Calculated properties

Compound & Symmetry & Case & Functional & Remark & Result & experiment \\
\hline
LiAlSiGeO₆ & P2 & - & GW (G0W0@HSE06) & - & calculated min. direct gap 8.180 eV & - \\
barium aluminum oxide (BaAl₂O₄) & P6₃22 & - & AK13 & - & calculated min. direct gap 6.862 eV & BaAl2O4 (P63): band gap = 5.8 eV (approximate) \\
CsAuS₂O₈ & P1̄ & - & GW (G0W0@HSE06) & - & calculated min. direct gap 5.683 eV & - \\
barium lithium orthosilicate (Li₂BaSiO₄) & I4̄2m & -1% equibiaxial strain in (100) & B3PW91 & - & calculated min. direct gap 6.866 eV; median optical transition energy E_med 13.11 eV & - \\
GaIn₃AlN₅ & R3m & - & HISS & - & calculated min. direct gap 1.974 eV; harmonic mean of the directional hole effective masses 0.488 m₀ & - \\
BaCaCdSb₂ & Cmc2₁ & under uniaxial strain of +3% in the [100] direction & r2SCAN+D3(BJ) & - & calculated min. direct gap 0.598 eV & - \\
CuInBr4 & C2/m & -1.2% biaxial strain in the (100) plane & rev-vdW-DF2 & - & calculated min. direct gap 0.374 eV & - \\
RbLiCuAs & P2₁/m & +1% equibiaxial strain in (001) & GLLB-SC & - & calculated min. direct gap 2.183 eV & - \\
CaCdNb₄O₁₂ & C2/m & -1.5% uniaxial deformation along [010], cell otherwise fixed & HSE06 & - & calculated min. direct gap 4.919 eV; strain energy per atom 2.885 meV atom⁻¹; uniaxial normal stress (compression negative) -4.315 GPa & - \\
SrPbSSe & R3m & constrained to the SrCaSSe lattice & B1WC & - & calculated min. direct gap 2.246 eV & - \\
LiSeAsS & Cm & +1% equibiaxial strain in (100) & r2SCAN & - & calculated min. direct gap 0.808 eV & - \\
PbMgSeTe & Pmn2₁ & - & LC-ωPBE & - & calculated min. direct gap 6.262 eV & - \\
Ba₂MgAs₂ & Cmc2₁ & - & HSE06 & - & calculated min. direct gap 1.532 eV & - \\
C₁₂H₁₂S₄ & P2₁/c & - & r2SCAN+D3(BJ) & - & calculated min. direct gap 1.598 eV & - \\
C₈H₂Cl₄O₄ & C2/m & at 3 GPa & HSE06+D3 & - & calculated min. direct gap 4.416 eV & - \\
Hg₆ZnCd₅Se₄Te₈ & Fmm2 & sheared by +2.4% between the [100] and [010] axes & SOGGA11 & - & calculated min. direct gap 0.604 eV & - \\
CdZn₂Se₂Te & P3m1 & - & r2SCAN0 & - & calculated min. direct gap 1.718 eV & - \\
CsKBa₂Sb₂ & P6̄m2 & - & HSE06 & - & calculated min. direct gap 1.142 eV & - \\
ScAuP₂Se₆ & P3̄1c & - & HSE06+D3(BJ) & - & calculated min. direct gap 2.045 eV & - \\
ordered Cs₀.₅K₂.₅P & P3m1 & - & HSE06 & - & calculated min. direct gap 0.899 eV & - \\
CdZn₅Se₄Te₂ & P31m & constrained to the MgZn₅Se₄Te₂ lattice & HSE06 & - & calculated min. direct gap 1.928 eV & - \\
C₁₀H₈N₆ & P2₁ & at 1 GPa & HISS & - & calculated min. direct gap 5.286 eV & - \\
La2ZnPtO6 & P21/c & - & GW (G0W0@PBE) & - & calculated min. direct gap 3.078 eV & - \\
C₄H₁₀Se & P1 & +1.5% (010) biaxial strain, out-of-plane dimension fixed & DD-r2SCANH & - & calculated min. direct gap 6.723 eV & - \\
Ge₂Cd₂S₃Te & Cm & - & HSE06 & - & calculated min. direct gap 1.069 eV & - \\
Ruddlesden-Popper Ba2ZrO4 & I4/mmm & +2% uniaxial strain along [001] & HSE06 & - & calculated min. direct gap 4.907 eV; median optical transition energy E_med 10.28 eV; strain energy per atom 2.954 meV atom⁻¹; uniaxial normal stress (compression negative) 2.956 GPa & - \\
CaPb₂Te₃ & Immm & under uniaxial strain of -1% in the [010] direction & r2SCAN & - & calculated min. direct gap 1.713 eV & - \\
Fr2AsOF5 & I4mm & - & HSE06 & - & calculated min. direct gap 5.260 eV & - \\
Rb2CsNbO4 & I-42m & - & GW (G0W0@HSE06) & - & calculated min. direct gap 5.653 eV & - \\
TiSn₂Pt₂Se₁₀ & P3m1 & under uniaxial strain of +2.4% in the [11̄00] direction & r2SCAN0 & doubtful & calculated min. direct gap 0.854 eV & - \\
W₂MoTe₆ & P6̄m2 & - & HSE06 & - & calculated min. direct gap 1.279 eV & - \\
Mg2ZrGeN4 & P2/m & on the lattice of Mg2ZrSnN4 & HSE06 & - & calculated min. direct gap 1.220 eV & - \\